## Ru<sub>2</sub>Al<sub>3</sub> (I4/mmm, #139), Br interstitial defect, P_Br<sub>2</sub> = 1 bar, solid solution only, compounds not considered
r2SCAN+rVV10 on rescaled r2SCAN geometries results
remark: not checked against measurements; the small cell strains the interstitial, raising its energy
log10 of the bromine solubility (atoms per host atom) at 100 °C: -89.0
log10 of the bromine solubility (atoms per host atom) at 400 °C: -51.8
log10 of the bromine solubility (atoms per host atom) at 800 °C: -34.5